Computed values

Co3GaIn2Sc6 (space group Cmmm) was studied in PET-OMat-S (machine-learned potential), where its volume equals 18.3 Å³/atom.

Within SevenNet-0 (machine-learned potential), Al2GeMgN4 (space group Pm) is found to have a lowest optical phonon at the zone centre (negative if imaginary) of 164.8 cm⁻¹.

BGa3In2P6 (space group Pmm2) was studied in HSE06, where its formation energy equals -0.27 eV/atom.

When unstrained In (I4/mmm) is measured, the band gap is 0 eV (a metal, no gap). Within HSE06, In (space group I4/mmm) (-2% uniaxial strain along [001]) is found to have a calculated band gap of 0.00 eV.

NaAuS2 (space group C2/m) was studied in PBEsol, where its shear modulus (Hill average) equals 13.37 GPa, its Young's modulus (Hill average) equals 35.68 GPa, its Poisson's ratio (Hill average) equals 0.334, its longitudinal speed of sound in a polycrystal equals 3.207 km/s and its transverse speed of sound in a polycrystal equals 1.600 km/s.

CGaTi3 (space group Cmcm) was studied in PBEsol (remark: without LO-TO splitting), where its highest zone-center phonon frequency equals 653 cm-1.

Within r²SCAN, yttrium oxyselenide (space group P-3m1) (+2.4% biaxial strain in the (0001) plane) is found to have a strain normal to the (0001) plane of -1.679 %.

Within PET-OMAD-S (machine-learned potential), ordered Hg0.5Cd0.5S (space group P3m1) is found to have a lowest optical phonon at the zone centre (negative if imaginary) of 28.79 cm⁻¹.

Hg3SSe2 (space group P3m1) (-1.6% uniaxial strain along [11-20]) was studied in PET-MAD-S 1.6 (machine-learned potential) (remark: without LO-TO splitting), where its highest zone-center phonon frequency equals 262 cm-1.

B2 RuSc (space group Pm-3m) was studied in HSE06, where its density of states within about 0.4 eV of the Fermi level equals 0.525 states/eV per atom and its highest zone-centre vibration of the computed cell equals 261.8 cm⁻¹.

Within r²SCAN, Al4AsNP2 (space group Pmm2) (+0.5% uniaxial strain along [001]) is found to have a lattice constant a of 3.724 Å, a lattice constant b of 3.726 Å, a lattice constant c of 10.34 Å, a density of 2.995 g/cm³, a mean distance to the nearest neighbour of 2.234 Å and a shortest distance from As to its first shell of neighbours of 2.390 Å.

Within rVV10, Al2CuNi (space group I-4m2) is found to have a volume of 12.9 Å³/atom.